DFT results

Within PBEsol, chemical (antisite) disorder in Zr4Al3 (space group No. 191) (long-range order parameter S = 0.75, with 1 fully ordered and 0 fully disordered) is found to have a minimum Al–Al nearest-neighbor distance of 2.55 angstrom, a shortest Al–Zr distance of 2.62 angstrom and a minimum Zr–Zr nearest-neighbor distance of 2.53 angstrom.
amorphous Ni60Al15N25 (melt-quenched, begun with parallel moments) was studied in PBEsol (remark: some light atoms bonded to each other; a learned potential made the glass), where its d_min(Al–Al) equals 2.61 angstrom, its minimum Al–N interatomic distance equals 1.81 angstrom, its minimum Al–Ni interatomic distance equals 2.28 angstrom, its d_min(N–N) equals 1.31 angstrom, its minimum N–Ni interatomic distance equals 1.75 angstrom and its d_min(Ni–Ni) equals 2.31 angstrom.